First-principles data

With HSE06, we obtain for the (11-20) facet of ZrCuGa in P-6m2, hexagonal (10.4 Å slab) (remark: doubtful: it includes the strain energy of another functional's geometry) a specific surface energy of 2.0 J/m^2. Calculations on the (010) facet of In₂Au₂Sn in P2₁/m, monoclinic (4.7 Å slab) with r2SCAN yield a specific surface energy of 0.7 J/m^2. With HSE06, we obtain for the (100) facet of YGa₄ in Imma, orthorhombic (6.6 Å slab) (remark: doubtful: it includes the strain energy of another functional's geometry) a specific surface energy of 0.9 J/m^2. With WC, we obtain for the (0001) facet of Co₂GaGe₂ in P-3m1, trigonal (14.1 Å slab) (remark: doubtful: it includes the strain energy of another functional's geometry) a specific surface energy of 1.3 J/m^2. With HSE06, we obtain for the (001) facet of Cr₂ZrS₄ in C2/m, monoclinic (10.8 Å slab) (remark: doubtful: it includes the strain energy of another functional's geometry) a specific surface energy of 0.2 J/m^2. With PBEsol, we obtain for the (11-20) facet of KMg₂Cd₂As₃ in R-3m, rhombohedral (11.0 Å slab) a specific surface energy of 0.5 J/m^2. Calculations on the (110) surface of Sc6As2S in C2/m (7.0 Å film) with optPBE-vdW (remark: doubtful: it includes the strain energy of another functional's geometry) yield a specific surface energy of 1.5 J/m^2. Calculations on the (101) facet of SrCa₄Mg in P4/mmm, tetragonal (11.6 Å slab) with r2SCAN yield a specific surface energy of 0.6 J/m^2. With HSE12s, we obtain for the (100) facet of LaIrSn₃ in I4mm, tetragonal (11.9 Å slab) (remark: doubtful: it includes the strain energy of another functional's geometry) a specific surface energy of 0.8 J/m^2. Calculations on the (100) facet of ZrCuSi₂ in P4/nmm, tetragonal (5.5 Å slab) with r2SCAN (remark: doubtful: it includes the strain energy of another functional's geometry) yield a specific surface energy of 2.0 J/m^2. With vdW-DF3-opt1, we obtain for the (11-20) surface of Zr2Ti2C3N in R-3m (7.9 Å film) (remark: doubtful: it includes the strain energy of another functional's geometry) a specific surface energy of 3.2 J/m^2. With PBEsol, we obtain for the (001) facet of Au₆Ag₅Cu in Immm, orthorhombic (18.2 Å slab) a specific surface energy of 1.2 J/m^2. With HISS, we obtain for the (10-10) facet of LaAgAl₄Ge₂ in R-3m, rhombohedral (4.9 Å slab) (remark: doubtful: it includes the strain energy of another functional's geometry) a specific surface energy of 1.2 J/m^2. Calculations on the (110) facet of BaSr₃Cu₂ in C2/m, monoclinic (8.3 Å slab) with r2SCAN yield a specific surface energy of 0.5 J/m^2. Calculations on the (110) facet of Ba₂Ir₃O₈ in C2/m, monoclinic (5.6 Å slab) with r²SCAN+D3(BJ)-ATM (remark: doubtful: it includes the strain energy of another functional's geometry) yield a specific surface energy of 0.8 J/m^2. Calculations on the (110) facet of Ta₃Pt₄ in I4/mmm, tetragonal (4.7 Å slab) with optPBE-vdW (remark: doubtful: it includes the strain energy of another functional's geometry) yield a specific surface energy of 1.9 J/m^2.